DFT results

* reaction Ru(Cp)* → Ru* + (Cp)* on Ru(10-15): harmonic transition-state theory on r2SCAN+rVV10//rev-vdW-DF2 (remark: the same calculation in rev-vdW-DF2 missed its lab check on barriers) log10 of the forward rate constant in s⁻¹ (200 °C) 1.7, log10 of the forward rate constant in s⁻¹ (300 °C) 3.7, log10 of the forward rate constant in s⁻¹ (400 °C) 5.1, log10 of the backward rate constant in s⁻¹ (300 °C, per site at unit coverages) 6.3